Simulation summary

PBEsol predicts that V migration along the hcp Ru (10-12)[1-210] symmetric tilt GB (remark: the same calculation in r2SCAN missed its lab check) has an E_m of the substitutional V–Ru vacancy pair along [1-210] of 2.46 eV, an E_m of the substitutional V–Ru vacancy pair along [10-1-1] of 2.69 eV and an E_m^[1-210] (V interstitial/interstitialcy) of 0.42 eV.